First-principles data

Li2Cd3SiAs4 (I-42m), start: r²SCAN
functional: derived from G0W0 from r²SCAN
calculated absolute difference between the G0W0 band gap and 0.8 eV: 0.32 eV

AgZnGaS$_{3}$ (Cm)
functional: derived from G0W0 from r²SCAN
calculated absolute difference between the G0W0 band gap and 0.8 eV: 1.30 eV

Zn2SnGeAs4 (I-4), start: r²SCAN
functional: derived from G0W0 from r²SCAN
calculated absolute difference between the G0W0 band gap and 0.8 eV: 0.02 eV